Simulation summary

La2PdAgSb4 (P-4m2) by r2SCAN+rVV10 -> permittivity at 633 nm (ε1) 4.9, permittivity at 633 nm (ε2) 11
Ca₂Pd₃ZnSi₄ (P4̄m2, No. 115) by DFT (r2SCAN) -> permittivity at 633 nm (ε1) -9.0, permittivity at 633 nm (ε2) 10
Ca₂Pt₄Ge₃Bi (P4̄m2, No. 115) by DFT (r2SCAN) -> permittivity at 633 nm (ε1) -8.2, permittivity at 633 nm (ε2) 12
V₃Ru₃Si₂ (R3m, No. 160) by DFT (r2SCAN) -> permittivity at 633 nm (ε1) 22, permittivity at 633 nm (ε2) 29
Li7Sn3 (P21/m) by DFT (r2SCAN) -> permittivity at 633 nm (ε1) 4.8, permittivity at 633 nm (ε2) 15
CoRuAl₂ (P4/mmm, No. 123) by DFT (r2SCAN) -> permittivity at 633 nm (ε1) -2.1, permittivity at 633 nm (ε2) 12
Zr2NbRu5Si2 (P4/mbm) by DFT (r2SCAN) -> permittivity at 633 nm (ε1) 20, permittivity at 633 nm (ε2) 28
PtSbS (Pca2₁, No. 29) by DFT (r2SCAN) -> permittivity at 633 nm (ε1) 6.0, permittivity at 633 nm (ε2) 19